Calculated properties

According to HISS, B1 beryllium sulfide (remark: doubtful: it includes the strain energy of another functional's geometry) has an energy relative to wurtzite of 649.8 meV atom⁻¹. According to PET-OMat-S+D3(BJ) (machine-learned potential), aluminum nitride (R3m) has an energy relative to wurtzite of 13.56 meV atom⁻¹.